Simulation summary

crystal & symmetry & method & result \\
\hline
HfTaNb & #107 & HSE06 & average volume per atom 19.6 Å^3/atom \\
LaRhTe & #216 & HSE06 & calculated min. direct gap 1.540 eV; m$_{h}$* (harmonic average over directions) 0.219 m_e \\